Calculated properties

| Formula | Symmetry | Method | Remark | Alloy formation enthalpy from the P42/mnm parent compounds PbO₂ and GeO₂ [meV/atom] |
|---|---|---|---|---|
| PbGeO₄ | I4₁md | PET-OMAD-S (machine-learned potential) | doubtful: the cell and its end members may not have kept one structure | 90.36 |
| Pb3GeO8 | Immm | PBE | - | 57.35 |